{"compound": "Co5Si", "space_group": "Pmmn", "method": "r²SCAN", "formation energy [eV per atom]": -0.1}
{"compound": "Ti2CN", "space_group": "R-3m", "method": "r²SCAN", "formation energy [eV per atom]": -1.5}